Computed values

## monoclinic SrMnS₂ (space group P2₁/c)
r2SCAN meta-GGA results
maximum spin moment within an atomic sphere: 4.02 μB
stabilization energy of the best altermagnetic state over the best competing magnetic state: -0.6 meV per magnetic atom

## tetragonal VMnAl (space group P4/nmm)
r2SCAN meta-GGA results
maximum spin moment within an atomic sphere: 2.93 μB

## monoclinic Rb₂SrPuO₄ (space group P2/m)
r2SCAN+U results
maximum spin moment within an atomic sphere: 3.55 μB

## tetragonal Ni₉In₂Sb (space group P4/mmm)
r2SCAN meta-GGA results
maximum spin moment within an atomic sphere: 0.37 μB

## La4CoSi (space group P-1)
r2SCAN meta-GGA results
maximum spin moment within an atomic sphere: 0.12 μB

## triclinic Ag₂ZnAuF₆ (space group P-1)
r2SCAN meta-GGA results
maximum spin moment within an atomic sphere: 0.52 μB

## orthorhombic FeSb(P₂O₇)₂ (space group Pna2₁)
r2SCAN+U results
maximum spin moment within an atomic sphere: 4.10 μB
average spin splitting in the highest 1 eV of occupied states: 0.005 eV
average spin splitting within 1 eV above the conduction band minimum: 0.00 eV
stabilization energy of the best altermagnetic state over the best competing magnetic state: 0.2 meV per magnetic atom

## La3CoBi (space group Pnma)
r2SCAN+rVV10 results
maximum spin moment within an atomic sphere: 0.16 μB

## Co3GaGe2 (space group P6/mmm)
r2SCAN meta-GGA results
maximum spin moment within an atomic sphere: 0.92 μB

## monoclinic Gd₅O₄(SeO₃)₂Cl₃ (space group C2/m)
r2SCAN meta-GGA results
maximum spin moment within an atomic sphere: 6.87 μB

## tetragonal Ti₂Co₃Zn (space group P4/mmm)
r2SCAN meta-GGA results
maximum spin moment within an atomic sphere: 1.27 μB

## AgIrF6 (space group R-3)
r2SCAN meta-GGA results
maximum spin moment within an atomic sphere: 0.80 μB